DFT results

[r²SCAN+rVV10] short-circuited MIM structure (insulator: wurtzite AlN(0001), electrodes: TiC(110)), 8 cation planes thick, rock-salt TiC strained to fit the film, single domain, planes counted from the interface that the polarization points away from (remark: not checked against measurements; an electrode reconstructed; an interface reacted): density of states at the Fermi level in cation plane 7 = 0.0044 per eV per cation, density of states at the Fermi level in cation plane 8 = 0.020 per eV per cation
[r²SCAN+rVV10] shorted capacitor of wurtzite Al0.67Sc0.33N (0001) on Pt(111) and under Nb-ended NbN(111), 8 cation planes thick, ordered alloy with zigzag chains of the rarer cation, fcc Pt and rock-salt NbN strained to fit the film, abrupt single-domain model, polarized toward the top interface, planes counted from the interface that the polarization points away from (remark: not checked against measurements; the top electrode is strained by up to 5.0%): density of states at the Fermi level in cation plane 7 = 0.0085 per eV per cation, density of states at the Fermi level in cation plane 8 = 0.038 per eV per cation